First-principles data

crystal & system & method & remark & result \\
\hline
α-cristobalite SiO$_2$(101) slab terminated by 4.9 single Si–OH groups per nm² of surface & etch step (*O)3Si(NH2) + H2O(g) → (*O)2Si(NH2)(OH) + *OH (H2O breaking the Si-O back bond), computational cell spanning 1.63 nm² in the surface plane & HSE06-D3(BJ)//r²SCAN+rVV10 & - & computed initial thin-slab band gap including surface states 6.97 eV; vacuum-referenced highest occupied eigenvalue of the slab prior to the step -8.25 eV; lowest unoccupied level of the slab relative to the vacuum level before reaction -1.28 eV; computed gap between the highest occupied and lowest unoccupied levels of the thin slab at the TS, including surface states 6.41 eV; computed E$_{gap}$ (thin slab, incl. surface states, products adsorbed) 6.65 eV \\
OH-functionalized silicon (111) with a single Si-OH bond at each outermost atom & etch step (*Si)3Si(OH) + HCl(g) → (*Si)3SiCl + H2O(g) (HCl replacing OH), computational cell spanning 1.15 nm² in the surface plane & HSE06-D3(BJ)//r²SCAN+rVV10 & its k-points omit Γ, so the gap may be too wide; the saddle covers only a later part of the step & computed gap between the highest occupied and lowest unoccupied levels of the thin slab at the TS, including surface states 1.75 eV \\
β-Si$_3$N$_4$(0001) with NH$_2$ and NH coverages of 6.0 and 6.0 nm⁻² & etch step (*N)2SiF2 + COF2(g) → (*N)SiF3 + *N(COF) (COF2 breaking the Si-N back bond; once the site has reacted with 1 HF; the site also has a dative bond to *NH2), computational cell spanning 1.50 nm² in the surface plane & HSE06-D3(BJ)//r²SCAN+rVV10 & - & computed initial thin-slab band gap including surface states 4.39 eV; vacuum-referenced highest occupied eigenvalue of the slab prior to the step -5.19 eV; lowest unoccupied level of the slab relative to the vacuum level before reaction -0.80 eV; computed gap between the highest occupied and lowest unoccupied levels of the thin slab at the TS, including surface states 4.89 eV; computed E$_{gap}$ (thin slab, incl. surface states, products adsorbed) 4.78 eV \\
AlN(10-10) with each surface Al terminated by one F and each surface N by one H & etch step *NH + HBr(g) → Br (on 1 Al) + *NH-H (HBr splitting its H-Br bond), computational cell spanning 0.93 nm² in the surface plane & r²SCAN+rVV10 & - & computed initial thin-slab band gap including surface states 5.27 eV; computed gap between the highest occupied and lowest unoccupied levels of the thin slab at the TS, including surface states 4.65 eV; computed E$_{gap}$ (thin slab, incl. surface states, products adsorbed) 4.74 eV \\